Cu4RhSc (space group F-43m, #216), neutral antisite rhodium on the copper sublattice (RhCu), 24-atom supercell | DFT-PBEsol | density of states within about 0.4 eV of the Fermi level: 0.567 states/eV per atom
V2Hf2C3 (space group C2/m, #12), (001) face, 10.0 Å thick layer | DFT-PBEsol | mean distance to the nearest neighbour: 2.038 Å | distance between the film's outermost nuclei: 8.225 Å | shortest distance between two atoms: 1.903 Å
AgNa2Cl3 (space group Immm, #71) | mBEEF | mean electron mass: 0.44 m_e
Na8SbSe7 (space group Cm, #8), dopants far apart | HISS (remark: doubtful: it includes the strain energy of another functional's geometry) | interaction energy of the pair (negative for attraction): -0.405 eV
VAg3Se4 (space group P-43m, #215) | DFT-HSE06 | hole mass (harmonic mean over directions): 0.632 m_e
RhSr2BaO5 (space group Immm, #71) | PBEsol+DMFT | largest lasting moment of a d shell in the paramagnet: 0.527 μB | largest instantaneous moment of a d shell: 1.387 μB | mass enhancement of the quasiparticles: 1.587
AsP3 (space group Cm), sheet, 3 layers | rVV10 | cleavage energy: 0.39 J/m2
Au2Ir2RhRu3Mg8 (space group Pm, #6) | PET-OMAD-S (machine-learned potential) | transverse speed of sound in a polycrystal: 2.469 km/s | elastic Debye temperature: 332.5 K
Si8CGe7 (space group Cm, #8), neutral antisite germanium on the silicon sublattice (GeSi) (site 2 of 6), 32-atom supercell, elemental reference states | DFT-PBEsol | defect formation energy: 0.07 eV
Al5Ti (space group Cmmm, #65) | TM | density of states within about 0.4 eV of the Fermi level: 0.595 states/eV per atom
InGaSe2 (space group P-1) | DFT-HSE06 | mean electron mass: 0.16 m_e
cubic BaFeO3 (space group Pm-3m) | DFT-HSE06 | theoretical band gap: 0.00 eV
Cd4AsSe2I (space group I-42m, #121) | PET-OMat-S+D3(BJ) (machine-learned potential) | elastic constant C44: 15.00 GPa | Poisson's ratio (Hill average): 0.373 | longitudinal speed of sound in a polycrystal: 3.173 km/s | transverse speed of sound in a polycrystal: 1.429 km/s | elastic Debye temperature: 152.8 K
Pa3P4 (space group I-43d, #220), neutral vacant protactinium site (VPa), 28-site supercell, μ_Pa at the Pa-rich limit | DFT-r2SCAN | defect formation energy: 3.81 eV
CoZrSi (space group P4/nmm, #129), (100) face, 16.7 Å thick layer | DFT (LDA) (remark: doubtful: it includes the strain energy of another functional's geometry) | surface energy: 2.58 J/m2
double perovskite La2LiSbO6, neutral interstitial hydrogen atom (H_i), 40-atom supercell | DFT-r2SCAN | largest shift of a host atom: 0.481 Å